r2SCAN+rVV10 predicts that a free-standing (100) film of 6 cation layers cut from polar orthorhombic (Pca21) ZrO2 (polar axis c, with 2 × (O replaced by NH) on each face per 26 Å² cell) (remark: the same calculation in HSE06 missed its lab check; sensitive to the arrangement of H; the k-mesh can miss a band edge) has an ionisation energy from the bulk band edge (mean of both faces) of 5.93 eV.